Simulation summary

| crystal | symmetry | method | result |
|---|---|---|---|
| SnAg8Te6 | Pmn2_1 | r2SCAN+SOC | r2SCAN band gap with spin-orbit coupling 0.38 eV |
| In6Au4Rb | P-6m2 | r2SCAN | calculated band-gap energy 0.00 eV |
| In3MgY6 | P2_1/m | r2SCAN | mean Bader charge on yttrium atoms 1.11 e; mean Bader charge on magnesium atoms -0.92 e; mean Bader charge on indium atoms -1.92 e |
| PtPdSr4 | P4/mmm | r2SCAN | real part ε1 of the complex permittivity for 633 nm light -11; ε″(633 nm) 13 |